DFT results

Q: What does r2SCAN + Landauer transport give for Mg at the Σ9 (114)[1-10] symmetric tilt grain boundary in fcc Ir (substituting for Ir, 0.8 solute atoms per nm²) (remark: this method missed its lab check on pure metals' clean boundaries; a lower structure may exist; may not be converged)?
A: The segregation-induced change in GB specific resistance is 0.036 fΩ m², the specific resistance is 0.586 fΩ m², the average electron reflection coefficient is 54.5 % and the area-normalized Landauer conductance is 0.9295 ×10¹⁵ S/m².

Q: What does hybrid DFT (HSE06) give for the W_Hf defect in HfZrO4 (No. 7) (polar orthorhombic phase, Hf and Zr in alternate (001) planes, charge +1, spin 1/2, about C1 symmetry, nucleus: Zr with 7 O at 2.02 to 2.27 Å, 3.42 Å from the atom with the most spin)?
A: The site spin magnetisation (Voronoi-cell integration) is 0.007 electrons, the l = 0 projected spin population in the atom's PAW sphere is 0.002 electrons and the integrated d spin density inside the atomic PAW sphere is 0.005 electrons.